DFT results

At the r²SCAN level, SmIr3B2 (P6/mmm) (remark: 4f moments left out) shows a magnetization M of 0.00 Bohr magnetons per atom.

According to r²SCAN, La3Mg2Pd3In (Amm2) has a magnetization M of 0.00 Bohr magnetons per atom.

At the r²SCAN+rVV10 level, tantalum(V) nitride (Cmcm) shows a magnetization M of 0.00 Bohr magnetons per atom.

According to vdW-DF-cx, YAgBi2 (P4/nmm) has a magnetization M of 0.00 Bohr magnetons per atom.

According to B3LYP, Ga32O47S (C2) has a magnetization M of 0.00 Bohr magnetons per atom.

According to r²SCAN, TiW2Re (Immm) has a magnetization M of 0.00 Bohr magnetons per atom.

According to r²SCAN, Na2MgGeO4 (Pc) has a magnetization M of 0.00 Bohr magnetons per atom.

At the r²SCAN level, Tc3Ni (P63/mmc) shows a magnetization M of 0.00 Bohr magnetons per atom.

At the r²SCAN+U+rVV10 level, SnVO4 (I41md) shows a magnetization M of 0.00 Bohr magnetons per atom.

According to r²SCAN+rVV10, CdBeSe2 (Pna21) has a magnetization M of 0.00 Bohr magnetons per atom.

At the r²SCAN level, HfWRe (Imma) shows a magnetization M of 0.00 Bohr magnetons per atom.

According to r²SCAN, La8Zn7C8As (Cm) has a magnetization M of 0.00 Bohr magnetons per atom.

According to r²SCAN+rVV10, La3Ga4Ge4 (P2/m) has a magnetization M of 0.00 Bohr magnetons per atom.

According to rev-vdW-DF2, hexagonal Sb2Te has a magnetization M of 0.00 Bohr magnetons per atom.

At the r²SCAN level, Ni2FeO4 (Fd-3m) shows a magnetization M of 0.29 Bohr magnetons per atom.

At the r²SCAN+rVV10 level, Ra4SnSiS8 (Pmc21) shows a magnetization M of 0.00 Bohr magnetons per atom.